Computed values

Crystal; Space group; Theory; Remark; E_mix (ref. InAl3As2Sb2 and InGa3As2Sb2, both Cm) [meV per atom]
InAl2GaAs2Sb2; Cm; PBEsol+D3(BJ); doubtful: it includes the strain energy of another functional's geometry; -7.055